First-principles data

Crystal; Symmetry; Theory; V/N [Å³/atom]
CsAsTe; P-421c; r²SCAN+rVV10; 44
Li2MgGa; P4/nmm; DFT (r2SCAN); 17
Li2GeSe3; Imm2; r²SCAN+rVV10; 23
Pt3Ge2Sb; Cmcm; r²SCAN+rVV10; 18
Pd5Au2O8; P21/c; DFT (r2SCAN); 13
Cd2TeSe; I-42d; r²SCAN+rVV10; 31
PbS2; P2; optB86b-vdW; 25
chalcopyrite CuBS2; -; DFT (r2SCAN); 14